First-principles data

| Formula | Symmetry | System | Method | Remark | Result |
|---|---|---|---|---|---|
| Br1 I2 Pb1 Rb1 | Pmmm, no. 47 | - | optB88-vdW | - | hole conductivity effective mass (directional harmonic mean) 0.431 m₀ |
| Hf1 S4 Zr1 | - | 2D sheet, ε_yy = +3%, other strain components zero, y in-plane and ⊥ shortest lattice vector | optB88-vdW | - | hole conductivity effective mass (directional harmonic mean) 0.259 m₀; strain energy per atom 8.668 meV atom⁻¹; σ_2D (uniaxial, tensile positive) 2.360 N/m |
| B1 Ga1 P2 | P-4m2, no. 115 | - | AM05 | - | hole conductivity effective mass (directional harmonic mean) 0.236 m₀ |
| Ca2 O6 Sn1 Ti1 | P4/mmm, no. 123 | - | DFT-PBE | - | hole conductivity effective mass (directional harmonic mean) 1.246 m₀ |
| Al1 Ga1 In1 P3 | P3m1, no. 156 | - | optB88-vdW | - | hole conductivity effective mass (directional harmonic mean) 0.263 m₀ |
| nickel metavanadate (NiV2O6) | - | 2D sheet | PBEsol+U | doubtful | hole conductivity effective mass (directional harmonic mean) 2.303 m₀ |
| Ge1 S2 Sn1 | Pmc21, no. 26 | - | MS2 | - | hole conductivity effective mass (directional harmonic mean) 0.538 m₀ |
| scheelite hafnium germanate | - | +6.75% shear deformation between [100] and [001] | mBJ | doubtful | hole conductivity effective mass (directional harmonic mean) 1.566 m₀ |